Calculated properties

Q: What does r2SCAN ΔSCF on r2SCAN+rVV10 geometries give for a surface O atom (bonded to Si, and to Al of the adsorbate; 0.3 Å below the adsorbate-free surface's top heavy atom) beside the adsorbed product of the step O-AlEt2* + O3 → O-AlEt(CH2CH2-OOOH)* (earlier: AlEt3 monomer binds at O-H and loses Et as C2H6) on α-cristobalite SiO2(101) surface with 4.9 single silanol groups per nm² (adsorption density 0.61 nm⁻²) (remark: its lab check passed, but had no case like this; the product may have lower forms)?
A: The core-level O 1s binding energy (from the vacuum level of the adsorbate-free surface, calibrated to one measured line) is 536.73 eV, the core-level O 1s binding-energy shift (relative to the substrate's own line) is -1.24 eV, the initial-state part of the O 1s shift (relative to the substrate's own line) is -1.04 eV and the final-state (screening) part of the O 1s shift (relative to the substrate's own line) is -0.20 eV.

Task: estimate the PBEsol ΔSCF on r2SCAN+rVV10 geometries result for an O atom (bonded to C and Ti, and to Hf of the surface; one of 2 alike) of intact adsorbed Ti(OiPr)4 on surface-hydroxylated m-HfO2(-111) (2.3 OH_t and 2.3 OH_br per nm²) (adsorption density 0.57 nm⁻²) (remark: its lab check passed, but had no case like this).
Answer: core-level O 1s binding energy (from the vacuum level of the adsorbate-free surface, calibrated to one measured line) 536.21 eV and core-level O 1s binding-energy shift (relative to the substrate's own line) 0.86 eV

Task: estimate the HSE06 ΔSCF on r2SCAN+rVV10 geometries result for a surface O atom (bonded to H and 2 Zn; 0.1 Å above the adsorbate-free surface's top heavy atom; one of 2 alike) beside the adsorbed product of the step O-H* + Hf(NMe2)4 → O-Hf(NMe2)3* + HNMe2 on hydroxylated wurtzite ZnO(0001) with a bridging OH density of 5.6 × 10¹⁴ cm⁻² (adsorption density 0.92 nm⁻²) (remark: its lab check passed, but had no case like this; the slab has an unscreened polarization field; the slab's own field lowers the top's lines by roughly 0.2 eV against the substrate's; the product may have lower forms).
Answer: core-level O 1s binding energy (from the vacuum level of the adsorbate-free surface, calibrated to one measured line) 533.91 eV and core-level O 1s binding-energy shift (relative to the substrate's own line) 0.80 eV

Task: estimate the r2SCAN ΔSCF on r2SCAN+rVV10 geometries result for a surface O atom (bonded to 2 Zr, and to W of the adsorbate; 0.2 Å above the adsorbate-free surface's top heavy atom) beside reacted WCl6 (split into Cl5W (on O and Zr) and Cl (on Zr)) on bare monoclinic ZrO2(-111) (coverage 0.75 per nm²) (remark: its lab check passed, but had no case like this; other products may be lower; less sure, as electrons probably drifted into a level that the hole pulls down).
Answer: core-level O 1s binding energy (from the vacuum level of the adsorbate-free surface, calibrated to one measured line) 536.92 eV, core-level O 1s binding-energy shift (relative to the substrate's own line) 1.77 eV and final-state (screening) part of the O 1s shift (relative to the substrate's own line) -0.26 eV